Simulation summary

At the rev-vdW-DF2//r²SCAN+rVV10 level, the reaction C3H4F3S* → C3H4F3* + S* at a full inhibitor layer of CF3C2H4SH (bound by CF3C2H4SH → C3H4SF3* + ½ H2; 6.1 per nm²) on clean Cu(111) (1.48 nm² supercell) (remark: r2SCAN+rVV10 missed its lab check on layers' densities and losses; a structure isn't fully relaxed) shows an E$_{a}$ of 1.43 eV. According to transition-state theory on rev-vdW-DF2//r²SCAN+rVV10 (no better than guessing on published processes), the initial uptake of (benzene)(1,3-cyclohexadiene)ruthenium with no inhibitor on bare Ru(0001) versus hydroxylated monoclinic ZrO$_{2}$($\bar{1}$11), with 4.5 bridging OH per nm² (partial pressure of the precursor: 10 Pa) (remark: this method missed its lab check on sticking probabilities; first steps on ideal surfaces, not a film's selectivity; the limits are for a further step that takes 1 s or no time; this approach missed its lab check on selectivity; uptake on Ru(0001) may be too high; uptake on ZrO2 may be too low) has a lower bound on the uptake rate on Ru(0001) relative to that on ZrO$_{2}$ at 150 °C, as log10 of 11.8, a lower bound on the uptake rate on Ru(0001) relative to that on ZrO$_{2}$ at 250 °C, as log10 of 10.7, a lower bound on the uptake rate on Ru(0001) relative to that on ZrO$_{2}$ at 350 °C, as log10 of 9.9, an upper bound for the uptake rate on Ru(0001) relative to that on ZrO$_{2}$, as log10, at 150 °C of 22.1, an upper bound for the uptake rate on Ru(0001) relative to that on ZrO$_{2}$, as log10, at 250 °C of 19.6 and an upper bound for the uptake rate on Ru(0001) relative to that on ZrO$_{2}$, as log10, at 350 °C of 17.3. At the optB88-vdW//r²SCAN+rVV10 level, the reaction N-H* + Ru(C6H6)(chd) → N-Ru(C6H6)(chd·H)* (Ru(C6H6)(chd) = (benzene)(1,3-cyclohexadiene)ruthenium) on β-Si3N4(0001) with 6.0 OH and 6.0 NH per nm² (1.50 nm² cell) (remark: not checked against measurements; other bonds change too; the path runs on past a lower product; the slab has a lower form) shows an energy of the adsorbed products relative to the separated reactants of 2.14 eV. According to r²SCAN+rVV10, MoO2Cl2 adsorbed on a full inhibitor layer of aniline (bound by aniline + OH* → C6H6N* + H2O; 3.3 per nm²), less one molecule per cell, on hydroxylated hexagonal La2O3(0001), with 10.0 OH per nm² (1.20 nm² cell) (remark: not checked against measurements; includes a rearrangement of the surface; the slab has a lower form; the surface has many forms, and lower ones may exist) has a molecular adsorption energy, E(surface + molecule) − E(surface) − E(molecule) of -1.66 eV. At the r²SCAN+rVV10 level, the reaction O-H* + HfCl4 → O-HfCl3* + HCl at a full inhibitor layer of acetylacetone (enol) (bound by Hacac + OH* → C5H7O2* + H2O; 2.8 per nm²), less one molecule per cell, on Cu$_{2}$O(100) with 5.6 bridging OH per 100 Å² (model for the native oxide on copper) (1.43 nm² supercell) (remark: not checked against measurements; the inhibitors move aside, over an unknown barrier) shows a transition-state level, with the zero of energy at the separated reactants of -0.84 eV, a barrier height measured from the adsorbed state of 1.12 eV, a ΔE$_{TS}$, inhibited minus uninhibited surface, each at its best site of 0.08 eV, an energy of the adsorbed products relative to the separated reactants of -1.03 eV and an overall reaction energy, separated reactants to separated products of -0.89 eV. At the transition-state theory on ωB97M-V//r²SCAN+rVV10 level, the reaction MoO2Br* + H2 → MoHO2* + HBr on amorphous WO3 with 4.1 OH per nm² (a model of tungsten's native oxide), carrying the product of O-H* + MoO2Br2 → O-MoO2Br* + HBr (1.46 nm² cell, gas at 10 Pa) (remark: not checked against measurements; one patch of a glass that a learned potential made) shows a lg(r$_{net}$ / s⁻¹) per site, competing pathways excluded, T = 150 °C of -9.1, a lg(r$_{net}$ / s⁻¹) per site, competing pathways excluded, T = 250 °C of -6.9, a lg(r$_{net}$ / s⁻¹) per site, competing pathways excluded, T = 350 °C of -5.4 and a lg(r$_{net}$ / s⁻¹) per site, competing pathways excluded, T = 450 °C of -4.3. According to rev-vdW-DF2//r²SCAN+rVV10, the reaction Mn(EtCp)2 → C14H17Mn* + H* (by C-H scission; Mn(EtCp)2 = bis(ethylcyclopentadienyl)manganese) on clean Ru(0001) (1.01 nm² supercell) (remark: r2SCAN+rVV10 missed its lab check on barriers; crowded by its periodic images; the gas's spin state is unsure) has a transition-state level, with the zero of energy at the separated reactants of -4.00 eV. According to transition-state theory on rev-vdW-DF2//r²SCAN+rVV10, MoO2Cl2 adsorbed on a full inhibitor layer of isopropanol (bound by iPrOH → C3H7O* + ½ H2; 5.0 per nm²), less one molecule per cell, on TiN(100) (clean surface) (1.78 nm² supercell) (remark: not checked against measurements; it binds more strongly between the inhibitors; with estimated vibrations) has an Arrhenius E$_{a}$ for molecular desorption at 400 °C of 1.15 eV, a 250 °C rate constant for desorption as the intact molecule, as log10(k/s⁻¹) of 8.0, a 400 °C rate constant for desorption as the intact molecule, as log10(k/s⁻¹) of 10.5 and a 550 °C rate constant for desorption as the intact molecule, as log10(k/s⁻¹) of 12.1. At the transition-state theory on optB88-vdW//r²SCAN+rVV10 level, the reaction Si(OH)(OtBu)3 → C12H27O4Si* + H* (by O-H scission, and then H2O leaves to the gas; Si(OH)(OtBu)3 = tris(tert-butoxy)(hydroxy)silane) at a full inhibitor layer of (dimethylamino)trimethylsilane (bound by SiMe3(NMe2) + H* → SiC3H9* + C2H7N; 2.8 per nm²) on a-SiO$_{2}$ (4.1 OH/nm²) (A = 1.45 nm², P = 10 Pa) (remark: not checked against measurements; a higher saddle may lie on the way; an unconfirmed saddle; one patch of a glass that a learned potential made; the slab has a lower form; with estimated vibrations) shows a log k (base 10, k in s⁻¹) for the surface reaction from the adsorbed state at 250 °C of -14.9. At the rev-vdW-DF2//r²SCAN+rVV10 level, the reaction Ru(CO)3(tmm·H)* + H2 → Ru(CO)2(tmm·H)(H2)* + CO on Si(100)-(2×1), with one H on each dimer atom, carrying the product of Si-H* + Ru(tmm)(CO)3 → Si-Ru(CO)3(tmm·H)* (1.18 nm² supercell) (remark: not checked against measurements; from a constrained structure, not a true saddle; the precursor's own reaction is doubtful) shows a barrier height measured from the adsorbed state of 1.33 eV and a transition-state level, with the zero of energy at the separated reactants of 1.29 eV. According to transition-state theory on optB88-vdW//r²SCAN+rVV10, the reaction Mo(CO)6 → Mo(CO)5* + CO* at a full inhibitor layer of acetic acid (bound by AcOH → C2H3O* + O* + ½ H2; 3.9 per nm²), less one molecule per cell, on clean Mo(110) (A = 1.54 nm², P = 10 Pa) (remark: not checked against measurements; from a constrained structure, not a true saddle; no saddle was found; the product can fall back, so it assumes a further step that takes 1 s; with estimated vibrations) has a lg(r$_{net}$ / s⁻¹) per site, competing pathways excluded, T = 150 °C of 3.2, a lg(r$_{net}$ / s⁻¹) per site, competing pathways excluded, T = 250 °C of -0.3 and a lg(r$_{net}$ / s⁻¹) per site, competing pathways excluded, T = 350 °C of -2.7. At the r²SCAN+rVV10 level, the reaction Mo(CO)6 → Mo(CO)5* + CO at a full inhibitor layer of trimethoxy(phenyl)silane (bound by SiPh(OMe)3 + H* → SiC8H11O2* + CH4O; 1.8 per nm²), less one molecule per cell, on a-Al$_{2}$O$_{3}$ (7.2 OH/nm²) (1.11 nm² supercell) (remark: one patch of a glass that a learned potential made; the slab has a lower form) shows a transition-state Mo–O distance (reacting atoms) of 2.63 Å and a transition-state Mo–C distance (reacting atoms) of 2.75 Å. At the r²SCAN+rVV10 level, the reaction O-H* + SiH3Cl → O-SiH3* + HCl on a-HfO$_{2}$ (6.7 OH/nm²) (1.19 nm² supercell) (remark: not checked against measurements; one patch of a glass that a learned potential made; other bonds change too) shows an energy of the adsorbed products relative to the separated reactants of -0.52 eV, an overall reaction energy, separated reactants to separated products of -0.13 eV and a ΔE$_{des}$ (gaseous product) of 0.39 eV. At the transition-state theory on optB88-vdW//r²SCAN+rVV10 level, bis(ethylcyclopentadienyl)ruthenium adsorbed on a full inhibitor layer of aniline (bound by aniline → C6H6N* + ½ H2; 3.5 per nm²), less one molecule per cell, on (110) face of tungsten with a half monolayer of atomic oxygen adsorbed in threefold hollow positions (2×1 periodicity) (1.70 nm² supercell) (remark: not checked against measurements; with estimated vibrations) shows an Arrhenius E$_{a}$ for molecular desorption at 250 °C of 1.27 eV, a 150 °C rate constant for desorption as the intact molecule, as log10(k/s⁻¹) of 3.1, a 250 °C rate constant for desorption as the intact molecule, as log10(k/s⁻¹) of 6.0 and a 350 °C rate constant for desorption as the intact molecule, as log10(k/s⁻¹) of 7.9. According to RPBE//r²SCAN+rVV10, the reaction HfCp(NMe2)3 → Hf(NMe2)3* + C5H5* (HfCp(NMe2)3 = (cyclopentadienyl)tris(dimethylamido)hafnium) on TiC(100) (clean surface) (1.21 nm² supercell) (remark: not checked against measurements) has an E(adsorbed products) − E(separated reactants), with the surface annealed of 2.44 eV. According to r²SCAN+rVV10, the reaction BuSH → SH* + C4H9* (BuSH = butanethiol) on NiAl(110) (clean surface) (0.92 nm² supercell) (remark: this method missed its lab check on barriers) has a barrier height measured from the adsorbed state of 0.97 eV and a transition-state level, with the zero of energy at the separated reactants of 0.00 eV. According to r²SCAN+rVV10, the reaction Ru(PhEt)(Et-chd) → Ru(PhEt)* + Et-chd (Ru(PhEt)(Et-chd) = (1-ethyl-1,4-cyclohexadiene)(ethylbenzene)ruthenium) on a-InGaZnO$_{4}$ (6.9 OH/nm²) (1.16 nm² supercell) (remark: this method missed its lab check on barriers; a lower path may exist; crowded by its periodic images; one patch of a glass that a learned potential made; the saddle may be that of another motion; the slab has a lower form) has a barrier height measured from the adsorbed state of 1.62 eV. At the transition-state theory on ωB97M-V//r²SCAN+rVV10 level, H2 adsorbed on hydroxylated monoclinic ZrO2(-111), with 4.5 bridging OH per nm², carrying the product of O-H* + Ru(dmpd)2 → O-Ru(dmpd)* + Hdmpd (1.33 nm² cell) (remark: not checked against measurements; includes a rearrangement of the surface; the precursor's own reaction is doubtful) shows an Arrhenius E$_{a}$ for molecular desorption at 250 °C of 0.39 eV, a 150 °C rate constant for desorption as the intact molecule, as log10(k/s⁻¹) of 11.1, a 250 °C rate constant for desorption as the intact molecule, as log10(k/s⁻¹) of 12.0, a 350 °C rate constant for desorption as the intact molecule, as log10(k/s⁻¹) of 12.6 and a 450 °C rate constant for desorption as the intact molecule, as log10(k/s⁻¹) of 13.0. According to transition-state theory on rev-vdW-DF2//r²SCAN+rVV10, tetrakis(dimethylamido)titanium adsorbed on disordered RuO$_{2}$ adlayer on Ru(0001) with surface OH coverage of 3.8 per nm² (model of native RuOx on Ru) (A = 1.57 nm², P = 10 Pa) (remark: not checked against measurements; includes a change of the surface's moments; includes a rearrangement of the surface; its electronic state is in doubt; one patch of a glass that a learned potential made) has a log10 of the equilibrium site occupancy (fraction of sites) by the intact molecule at 250 °C, neglecting reactions of 0.0. According to rev-vdW-DF2//r²SCAN+rVV10, 3-hexyne adsorbed on distorted bare cubic TaN(100) surface (1.54 nm² supercell) (remark: not checked against measurements; a structure isn't fully relaxed; its electronic state is in doubt; the ideal slab's distortion is peculiar to this cell) has a molecular adsorption energy, E(surface + molecule) − E(surface) − E(molecule) of -2.07 eV. According to transition-state theory on optB88-vdW//r²SCAN+rVV10, bis(ethylcyclopentadienyl)ruthenium adsorbed on a full inhibitor layer of butylphosphonic acid (bound by BuPO3H2 → PC4H10O3* + ½ H2; 5.4 per nm²), less one molecule per cell, on clean Co(0001) (1.47 nm² supercell) (remark: not checked against measurements; with estimated vibrations) has a 150 °C rate constant for desorption as the intact molecule, as log10(k/s⁻¹) of 8.0, a 250 °C rate constant for desorption as the intact molecule, as log10(k/s⁻¹) of 9.9 and a 350 °C rate constant for desorption as the intact molecule, as log10(k/s⁻¹) of 11.3. According to transition-state theory on r²SCAN+rVV10 (no better than guessing on published processes), the initial uptake of (cyclopentadienyl)tris(dimethylamido)hafnium with no inhibitor on bare Cu(111) versus hydroxylated wurtzite ZnO(0001), with 5.6 bridging OH per nm² (precursor at 10 Pa) (remark: this method missed its lab check on sticking probabilities; first steps on ideal surfaces, not a film's selectivity; this approach missed its lab check on selectivity; uptake on Cu(111) may be too high) has a log10 uptake rate on Cu(111) minus log10 uptake rate on ZnO at 150 °C of 0.0, a log10 uptake rate on Cu(111) minus log10 uptake rate on ZnO at 250 °C of -0.1 and a log10 uptake rate on Cu(111) minus log10 uptake rate on ZnO at 350 °C of -0.8. According to optB88-vdW//r²SCAN+rVV10, MoO2Cl2 adsorbed on a full inhibitor layer of (dimethylamino)trimethylsilane (bound by SiMe3(NMe2) → SiC5H14N* + ½ H2; 1.9 per nm²) on bare Ir(111) (1.59 nm² cell) (remark: not checked against measurements) has a molecular adsorption energy, E(surface + molecule) − E(surface) − E(molecule) of -0.80 eV.